Computed values

Formula, Case, Theory, Remark, "Ga 2p3/2 BE (vs. E_vac of the adsorbate-free surface, one-point calibration to experiment) [eV]"
amorphous InGaZnO₄ surface with OH at an areal density of 6.9 nm⁻², "surface Ga atom (bonded to 4 O, and to O of the adsorbate; 2.2 Å below the adsorbate-free surface's top heavy atom) beside the adsorbed product of the step O-InCl2* + H2O → O-InCl(OH)* + HCl (earlier: InCl3 monomer binds at O-H and loses Cl as HCl), coverage = 0.86/nm2", r2SCAN ΔSCF on r2SCAN+rVV10 geometries, "its lab check passed, but had no case like this; one small patch, and a learned potential made the glass; the surface is metastable, as it has a lower form; its calibration, in a metal, may not carry over; the product may have lower forms", 1121.73
"TiO₂(101) (anatase, clean surface)", "Ga atom (bonded to 3 C, and to O of the surface) of intact adsorbed GaMe3, coverage = 0.86/nm2", HSE06 ΔSCF on r2SCAN+rVV10 geometries, "its lab check passed, but had no case like this; its calibration, in a metal, may not carry over", 1121.38